DFT results

We ran r2SCAN with spin–orbit coupling on Cs3NbH8 in Cm, monoclinic and found that its r2SCAN-calculated gap including spin-orbit effects is 2.79 eV.
We ran r2SCAN on Ba2InTeO6 in Fm-3m and found that its N_5d(EF) of Ba in states/(eV·Ba atom) is 0.002, its N_5s(EF) of In in states/(eV·In atom) is 0.061, its N_5p(EF) of In in states/(eV·In atom) is 0.069, its N_5s(EF) of Te in states/(eV·Te atom) is 0.28, its N_5p(EF) of Te in states/(eV·Te atom) is 0.014 and its N_2p(EF) of O in states/(eV·O atom) is 0.084.
We ran r2SCAN on Rb2Sn4O7 in P-1, triclinic and found that its computed Eg^dir is 2.03 eV and its computed Eg (with SOC) is 1.92 eV.
When CaLa2TiO6 in R-3, rhombohedral is calculated with r2SCAN, the hull distance is 32 meV per atom, the cohesive energy is 6.72 eV per atom and the mass per unit volume is 5.64 g/cm3.
We ran r2SCAN on Na2Ca2OsO6 in C2/m, monoclinic and found that its distance between the nearest osmium and oxygen atoms is 1.93 Å, its distance between the nearest calcium and oxygen atoms is 2.30 Å and its distance between the nearest sodium and oxygen atoms is 2.34 Å.
When ordered Sr0.5Ca0.5RhIn2 in Amm2, orthorhombic is calculated with r2SCAN (remark: metallic, and in good metals electrons carry most of the heat), the bulk modulus divided by modulus of rigidity is 2.38, the longitudinal sound velocity vL is 3.72 km s⁻¹, the shear wave velocity is 1.93 km s⁻¹, the Debye sound velocity vD is 2.16 km s⁻¹, the Debye temperature is 226 K and the minimum lattice contribution to the thermal conductivity is 0.52 W/m·K.
We ran r2SCAN on Ti2CrRh in P4/mmm and found that its ΔHf is -0.43 eV per atom.
We ran r2SCAN on CaPd4P3 in P4/mmm and found that its ωp is 4.91 eV, its root mean square (RMS) electron velocity on the Fermi surface is 5.50 ×10⁵ m/s, its resistivity–mean free path product (ρλ) is 11.8 ×10⁻¹⁶ Ω m², its plasma frequency along the direction where it is lowest is 4.49 eV, its plasma frequency along the direction where it is highest is 5.11 eV and its resistivity × MFP along the best axis is 10.8 ×10⁻¹⁶ Ω m².
When CaLa9Sn2 in P4/mmm, tetragonal is calculated with r2SCAN, the C11 is 47.3 GPa, the C12 is 24.9 GPa, the C13 is 22.1 GPa, the C33 is 49.6 GPa, the C44 is 20.4 GPa and the C66 is 27.5 GPa.
We ran r2SCAN on LaRhP in I4_1md, tetragonal and found that its K0 is 124 GPa.
When Pt6CuAl5 in Immm is calculated with r2SCAN, the density of states at the Fermi level with spin-orbit coupling is 0.27 per eV per atom and the spin-orbit-corrected cohesive energy E_coh is 5.30 eV per atom.
We ran r2SCAN on FeB-type EuCu and found that its C44 is 22.3 GPa, its C55 is 16.9 GPa and its C66 is 21.2 GPa.
We ran r2SCAN on CaMg15In4 in P4/mmm and found that its DOS at the Fermi level is 0.45 per eV per atom.
We ran r2SCAN on Hf5Fe4Rh in P4/mmm, tetragonal and found that its ωp is 3.41 eV, its root mean square (RMS) electron velocity on the Fermi surface is 4.31 ×10⁵ m/s, its resistivity–mean free path product (ρλ) is 19.3 ×10⁻¹⁶ Ω m², its plasma frequency along the direction where it is lowest is 1.61 eV, its plasma frequency along the direction where it is highest is 4.02 eV and its resistivity × MFP along the best axis is 14.1 ×10⁻¹⁶ Ω m².
When YNbB3 in P21/m is calculated with r2SCAN (remark: metallic, and in good metals electrons carry most of the heat), the bulk modulus divided by modulus of rigidity is 1.20, the longitudinal sound velocity vL is 8.13 km s⁻¹, the shear wave velocity is 5.11 km s⁻¹, the Debye sound velocity vD is 5.63 km s⁻¹, the Debye temperature is 728 K and the minimum lattice contribution to the thermal conductivity is 1.9 W/m·K.
We ran r2SCAN+rVV10 on Tl3Ce2NpS6 in C2/m, monoclinic and found that its ΔE to next VB (same spin) is 0.00 eV and its energy spacing ΔE between the α- and β-spin valence-band tops is 1.23 eV.